Computed values

Calculations on ordered Mo0.25W0.75S1.75Te0.25 [P3m1, no. 156] with r2SCAN+D3(BJ) yield a mass per unit volume of 7.379 g/cm3, a mean NN distance of 2.434 Å, a cell parameter a of 3.210 Å, a cell parameter along the c axis of 25.20 Å and a ⟨d⟩ from the Mo site to its 6 NNs of 2.410 Å.

With DFT (PBEsol), we obtain for Ni3O4 (nickel oxide) [Cmmm, no. 65] ((001) plane strained biaxially by -1.5%) a near-Fermi-level density of states (DOS, window half-width ≈ 0.2 eV) of 0.752 states/eV per atom, a total energy per atom referenced to zero strain of 3.447 meV/atom and an average in-plane stress (σ_xx + σ_yy)/2 (tensile > 0) of -3.583 GPa.

Calculations on LiAgScAlSe4 [Ama2] with PET-MAD-S 1.6 (machine-learned potential) yield an isotropic aggregate V_S of 1.683 km/s and a Θ_D (elastic) of 191.4 K.

Calculations on Mn3Co4Pt3 [P3m1] with MACE-MPA-0 (machine-learned potential) yield a volume of 13.0 A^3/atom.